Computed values

| compound | symmetry | case | functional | remark | result |
|---|---|---|---|---|---|
| Re on Mo's site beside O on Te's site in free-standing monolayer 2H-MoTe₂ | - | - | dielectric-dependent range-separated hybrid r2SCAN | such values missed their lab check | (+/0) CTL above the VBM 0.89 eV; (+/0) CTL below the CBM 1.02 eV; ε(+1/0) − E_vac -4.51 eV; (0/−) CTL above the VBM 1.64 eV; (0/−) CTL below the CBM 0.26 eV; ε(0/-1) − E_vac -3.75 eV |
| non-crystalline Ga-Zn oxide of metal composition Ga:Zn = 1:5 | - | Zn atom (bonded to 4 O at 1.92 to 2.08 Å) (the higher in coupling of 2 such), pristine, quenched model 6 | LAK on r2SCAN geometries | such values missed their lab check; a learned potential made the glass | ⁶⁷Zn quadrupole coupling C_Q (eQV_zz/h) 23.3 MHz |
| the gas-phase dissociative ionization e⁻ + BMe3(SMe2) → BMe3⁺ + Me2S + 2 e⁻ | - | - | PBE0-D3(BJ)//ωB97X-D3(BJ) | not checked against measurements | thermodynamic energy threshold E_thr at 0 K 9.98 eV |
| tetragonal ordered Mg₀.₅Zn₀.₅Se | P4̄m2, tetragonal | silicon on the magnesium site (Si_Mg), alloy with an ordered atomic arrangement | r2SCAN+rVV10 | - | Bader charge of the Si atom in charge state +2 2.14 e; Bader charge of the Si atom in charge state 0 0.86 e |
| aqueous [Co(C6H18N4)(H2O)2]²⁺ | - | octahedral, quartet, ligand bound by 4 amine N; ligand, in any protonation state: triethylenetetramine | B3LYP-D4/C-PCM with no outer waters | - | highest vibrational wavenumber in the harmonic approximation 3837 cm^-1 |
| initially bare Al(111), then modified (added Br: 3.6 per nm²) | - | recoil ejection of Br from the surface, kick along the outward normal to the Br atom, which has 1 Br-Al bond to the surface and is outermost, 0.83 nm² cell at 0 K | r2SCAN | - | Br–Al internuclear separation for the bond holding it to the surface before the recoil is applied 2.35 Å; q_Bader of the kicked Br (before the kick) -0.77 e; average QTAIM charge of the Al atoms directly bonded to it before the impulse 0.79 e |
| diffusion of the pair of substitutional Cl and a vacancy on Cu sites along the (101)[010] symmetric tilt grain boundary in θ-CuAl2 | - | - | RPBE | not checked against measurements; the defect's lowest form includes an antisite, and might come apart; a lower structure of the clean boundary exists | energy change on moving the defect from bulk CuAl₂ to the boundary (negative if energetically favourable) -1.18 eV |
| non-crystalline In-Zn oxide of metal composition In:Zn = 1:2 | - | Zn atom (bonded to 4 O; 3.74 Å from the defect) at an O vacancy (charge +2; the missing O was bonded to 2 In and 2 Zn; nearest metals Zn at 2.2 Å, In at 2.5 Å, In at 2.6 Å, Zn at 2.7 Å and Zn at 3.1 Å) | r2SCAN | such values missed their lab check; a learned potential made the glass | ⁶⁷Zn quadrupole coupling C_Q (eQV_zz/h) 17.0 MHz; EFG asymmetry parameter η 0.74 |
| non-crystalline In-Ga oxide of metal composition In:Ga = 1:5 | - | Ga atom (bonded to 4 O; 2.83 Å from the defect) at interstitial H (charge -1; as a hydroxyl; nearest metals Ga at 2.3 Å, Ga at 2.6 Å, In at 2.7 Å, Ga at 2.8 Å and Ga at 3.1 Å) | r2SCAN | not checked against measurements; a learned potential made the glass; metals trap two of the electrons, and in HSE06 such forms are almost never as stable as charge +1; without the cell's charged background, about 0.2 eV higher per unit of positive charge; with the core hole its sign may differ | Ga 1s binding energy shift in the initial-state approximation, relative to the Ga mean in the pristine film 0.02 eV; Ga 1s binding energy shift in the initial-state approximation, relative to the same atom without the defect -0.26 eV |
| wurtzite GaN | P63mc | As on N's site next to P on N's site, charge +1, spin 1/2, about C1 symmetry, nucleus: Ga with 3 N at 1.92 to 1.93 Å and 1 As at 2.29 Å, 2.29 Å from the atom with the most spin, the lower in isotropic coupling's size of 2 such | DD-PBE0 on HSE06 geometries | the isotropic part lacks core polarization | ⁶⁹Ga isotropic hyperfine coupling -28.4 MHz; ⁶⁹Ga anisotropic hyperfine parameter b (A∥ = a + 2b) -1.21 MHz |
| •N=Si2 center near the Si₃N₄ interface with polar Al₀.₂₅Ga₀.₇₅N surfaces | - | 4.8 Å into the amorphous Si3N4 from interface 2, the N face, (000-1), of Al0.25Ga0.75N against Si3N4, total charge 0, reaction: N-H + H′2 → N-H′ + HH′ | RPBE | one path at one site in one model; not checked against measurements | ΔE_rxn 0.00 eV |
| pristine monoclinic ZrO₂(1̄11) | - | F atom (bonded to Zr of the surface) of the adsorbed product of the step WF5* → WF4* + F* (earlier: WF6 dissociates at its bond to F), surface coverage 0.75 nm⁻² | r2SCAN on r2SCAN+rVV10 geometries | the product may have lower forms | net Bader charge of the fluorine atom in the ground state -0.72 e; final-state Bader charge of F, including the core-hole charge 0.01 e; screening electrons gained by the adsorbate with the core hole (Bader count, which overstates charge transfer) 0.20 |
| surface reaction SiH₂I₂_ad → SiHI₂_ad + H_ad on Si-terminated WSi₂(112) (tetragonal phase) in the presence of 14.5 coadsorbed F per nm² | - | 1.24 nm² surface supercell | RPBE//rev-vdW-DF2 | the surface itself rearranges; the layer rearranges into a lower form than its reference; the layer has a lower arrangement that the search missed; counts from the reactant's rearranged layer; may include a further rebuilding of the surface; only an estimate, as no saddle converged; the reactant is unbound in this method, so this means little | activation barrier relative to the adsorbed reactant 2.25 eV |
| Si₃N₄ (amorphous, 4.3 NH₂ + 4.3 NH per nm²) | - | C atom (in a molecule with no bond to the surface; bonded to 2 H and 2 C; 2.4 Å above the adsorbate-free surface's top heavy atom) of intact adsorbed Ru(EtCp)2, surface coverage 0.86 nm⁻² | HSE06 ΔSCF on r2SCAN+rVV10 geometries | its lab check passed, but had no case like this; one small patch, and a learned potential made the glass; the surface is metastable, as it has a lower form | C 1s BE (vs. E_vac of the adsorbate-free surface, one-point calibration to experiment) 289.57 eV |
| rutile GeO₂ | - | nitrogen-nitrogen pair (N_O–N_O), charge 0, spin 1, about C2h symmetry, nucleus: Ge with 5 O at 1.86 to 1.92 Å and 1 N at 1.91 Å, 1.91 Å from the atom with the most spin, mean of 4 alike | HSE06 | the isotropic part lacks core polarization | germanium-73 hyperfine tensor eigenvalue closest to zero 9.43 MHz; intermediate-magnitude principal value of the ⁷³Ge hyperfine tensor 9.47 MHz; germanium-73 hyperfine interaction along the principal axis of strongest coupling 10.2 MHz |
| tetragonal BaTiO3 | P4mm | interstitial Ag | r2SCAN | the perfect host is probably unstable at 0 K; the spin is unsure; a lower state may be missing | number of unpaired electrons (q = +3) 0.0; number of unpaired electrons (q = +2) 1; number of unpaired electrons (q = +1) 0.0; local magnetic moment on the Ag atom in charge state +2, within its PAW sphere 0.35 μ_B |
| interstitial O near the interface of SiO2 on Si0.75Ge0.25(001) strained to Si | - | 2.5 Å into the Si0.75Ge0.25 from interface 1, bonded to 2 Si at charge 0 | HISS | one site in one model; shallow levels aren't counted | charge state stable throughout the band gap of Si₀.₇₅Ge₀.₂₅ 0.00 e |
| NH₃* dissociation into NH₂* + H* on the Mo(110) surface at an acac coverage of 1.7 nm⁻² | - | 1.75 nm² cell, acac: acetylacetonate | rev-vdW-DF2 | not checked against measurements; the search may have missed a lower arrangement of the layer | Δ_rE for separately adsorbed species -1.01 eV |
| Hf | P63/mmc | dissolved Pd | r2SCAN | this method missed its lab check | equilibrium activation energy for diffusion by the interstitial mechanism, relative to its most stable site 2.26 eV |
| tetragonal TaAl₃ | I4/mmm, tetragonal | D022 structure, uniaxial tension along [001] at a constant hydrostatic pressure of 8 GPa, all other stress components relaxed, stress and strain measured from the hydrostatic state | PBEsol | past the first instability in r2SCAN | tensile Cauchy stress σ at a strain of 32.5% 39.6 GPa; tensile Cauchy stress σ at a strain of 35% 38.8 GPa |
| Si(100)-(2×1), with one H on each dimer atom | - | band of the symmetric Al-C stretch of CH3 bonded to Al (one mode per cell) at the reacting site after the step Si-H* + AlMe3 → Si-AlMe2* + CH4, 1.2 nm² cell | rev-vdW-DF2 | the product may have lower forms | wave number (harmonic) 563 cm^-1 |
| near-interfacial oxygen vacancy in the Al₂O₃/In₀.₅Ga₀.₅As(110) system | - | 4.2 Å into the amorphous Al2O3 from interface 2, the lower (110) face of In0.5Ga0.5As against Al2O3, at a site bonded to 3 Al | r2SCAN | one site in one model; includes a wider rearrangement of the stack; a lower structure may be missing; the same calculation in HSE06 missed its lab check | effective correlation energy U (negative for negative-U behavior), charge state +1 -0.36 eV |
| polar orthorhombic (Pca21) ZrO2 with Sc on 12.5% of the cation sites and W on 6.25% of the cation sites | - | stress-free, one quasi-random Zr26Sc4W2O64 cell, uniform polarization reversal with oxygen crossing the cation planes, through Pbcm | r2SCAN+rVV10 | this method missed its lab check; real films switch at far lower fields | intrinsic coercive field for forward switching, from the steepest slope of the energy path 14.9 MV/cm; intrinsic coercive field from the maximum slope of the switching path, backward 15.1 MV/cm |
| cubic NbC | Fm3̄m, cubic | antimony diffusion by exchange with a vacancy, substituting for C, as a complex with a vacant C site | PBEsol on r2SCAN geometries | the same calculation in r2SCAN missed its lab check; the ideal crystal is unstable in this method | Q at fixed vacancy concentration 3.16 eV |
| anatase TiO₂ | - | yttrium on the titanium site (Y_Ti), charge 0, spin 1/2, about C2v symmetry, nucleus: Y with 6 O at 2.12 to 2.33 Å, part of the defect, 2.33 Å from the atom with the most spin | DD-PBE0 on HSE06 geometries | a lower, rearranged state exists | Voronoi spin population of the atom -0.001 electrons |
| bare GaAs(110) | - | surface Ga atom (bonded to 3 As, and to O of the adsorbate; 0.5 Å below the adsorbate-free surface's top heavy atom) beside intact adsorbed H2O2, coverage 0.74 per nm² | r2SCAN+rVV10 | at best metastable, as a reacted form is lower | min. Ga-As bond distance 2.43 Å; maximum Ga–As bond length 2.44 Å; interatomic distance of the Ga-O bond (substrate to adsorbate) 2.13 Å |
| amorphous In-Ga-Zn oxide (In:Ga:Zn = 2:3:1) | - | Ga atom (neighbours O at 1.86, 1.91, 1.94 and 2.26 Å; H at 1.68 Å; nearest metal Zn at 3.02 Å; 1.68 Å from the defect) at an O vacancy with one H 5.5 Å away (charge +1; as H on metal; the missing O was bonded to 1 In and 2 Ga; the metals nearest to the vacant site are Ga at 1.8 Å, Ga at 2.1 Å, In at 2.3 Å, Ga at 2.8 Å and Ga at 3.3 Å) | r2SCAN ΔSCF | not checked against measurements; a learned potential made the glass; without the cell's charged background, about 0.2 eV higher per unit of positive charge | Ga 2p chemical shift in binding energy, referenced to the average of all Ga sites in the defect-free film 0.40 eV |
| cubic GaSb | F4̄3m, cubic | constant hydrostatic P = 4 GPa, tension ∥ [100], other σ_ij relaxed, σ and ε referenced to the state under P alone | r2SCAN | - | ρv² of the slowest elastic wave at 25% elongation 0.5 GPa |
| glassy In₂O₃ | - | O atom (bonded to 4 In; 2.85 Å from the defect) at interstitial H (charge +1; as a hydroxyl; nearest metals In at 2.5 Å, In at 2.6 Å, In at 2.7 Å, In at 2.8 Å and In at 2.9 Å) | r2SCAN | not checked against measurements; a learned potential made the glass; without the cell's charged background, about 0.2 eV higher per unit of positive charge; with the core hole its sign may differ | O 1s binding energy shift in the initial-state approximation, relative to the O mean in the pristine film 0.23 eV; O 1s binding energy shift in the initial-state approximation, relative to the same atom without the defect 0.09 eV |
| interstitial Cl in amorphous In-Ga-Zn oxide (In:Ga:Zn = 1:3:6) | - | at a site where it rests at charge -1 as a chloride ion, with Cl bonded to In at 2.55 Å, Zn at 2.58 Å, Zn at 2.64 Å, Fermi level at the conduction band minimum, against ½Cl2 | HISS | a learned potential made the glass; not checked against measurements; one site in one model | energy required to form the defect in charge state -1 -2.03 eV |
| monoclinic YAl₃N₄ | Cm, monoclinic | gold interstitial defect (Auᵢ), alloy with an ordered atomic arrangement | HSE06 | the guest may have taken a host atom's site; this charge state isn't settled | distance between Au and its nearest neighbor N in the -2 charge state 2.40 Å; distance between Au and its nearest neighbor N in the -3 charge state 2.45 Å |
| amorphous Al2O3 with 7.2 OH per nm² | - | C atom (bonded to 3 H and C; one of 6 alike) of intact adsorbed 2,2,6,6-tetramethyl-3,5-heptanedione (enol), coverage 0.45 per nm² | r2SCAN ΔSCF on r2SCAN+rVV10 geometries | not checked against measurements; one small patch, and a learned potential made the glass; the surface is metastable, as it has a lower form | core-level C 1s binding-energy shift (relative to C bonded to 3 H and C in gaseous Hthd, a mean over 6 such atoms) -0.29 eV; initial-state part of the C 1s shift (relative to C bonded to 3 H and C in gaseous Hthd, a mean over 6 such atoms) 0.50 eV; final-state (screening) part of the C 1s shift (relative to C bonded to 3 H and C in gaseous Hthd, a mean over 6 such atoms) -0.79 eV |